r2SCAN+rVV10 predicts that Ag2BiGeO5 (#2) has a formation energy per atom of -1.02 eV/atom.
r2SCAN+U gives SrCoAs2O7 (#14) a formation energy per atom of -1.92 eV/atom.
r2SCAN gives Cr2TiN2 (#12) a formation energy per atom of -1.03 eV/atom.
r2SCAN+rVV10 gives BiGaTiS5 (#11) a formation energy per atom of -0.90 eV/atom.
HSE06 gives Li2PO3F (#62) a formation energy per atom of -2.48 eV/atom.
r2SCAN predicts that La2PtGe2 (#127) has a formation energy per atom of -0.97 eV/atom.
r2SCAN predicts that BaLaNbO5 (P1) has a formation energy per atom of -3.33 eV/atom.
SCAN predicts that Na26Al2P6Te7 (P-3) has a formation energy per atom of -0.78 eV/atom.
r2SCAN+rVV10 predicts that BiCu2InTe4 (#12) has a formation energy per atom of -0.23 eV/atom.
r2SCAN+rVV10 gives HgSnBi2 (#166) a formation energy per atom of 0.10 eV/atom.
r2SCAN+U gives Mg(VO)2(PO4)2 (#12) a formation energy per atom of -2.61 eV/atom.
r2SCAN predicts that Ta2V4InSn (#123) has a formation energy per atom of -0.10 eV/atom.
r2SCAN+rVV10 gives BeGa2Te2 (#8) a formation energy per atom of -0.32 eV/atom.
r2SCAN+rVV10 gives Sr2SeI2 (#166) a formation energy per atom of -2.10 eV/atom.
r2SCAN gives ZnHfN (#7) a formation energy per atom of -1.22 eV/atom.
r2SCAN+U gives LiNi2O(PO4) (I41md) a formation energy per atom of -1.90 eV/atom.
r2SCAN gives Cu2ZrGeO6 (#2) a formation energy per atom of -1.90 eV/atom.
r2SCAN gives SrAlO2F (P1) a formation energy per atom of -3.54 eV/atom.
r2SCAN+U predicts that MgV2O3 (#164) has a formation energy per atom of -2.43 eV/atom.
r2SCAN gives Hf6Ge (P21/c) a formation energy per atom of -0.24 eV/atom.
r2SCAN gives Ca2WAl (#51) a formation energy per atom of -0.10 eV/atom.
r2SCAN gives Ag2Cu3O6 (#2) a formation energy per atom of -0.46 eV/atom.
r2SCAN+U gives AgV2O5 (#14) a formation energy per atom of -2.01 eV/atom.
r2SCAN+U+rVV10 predicts that Pb2Cu9O8 (#2) has a formation energy per atom of -0.64 eV/atom.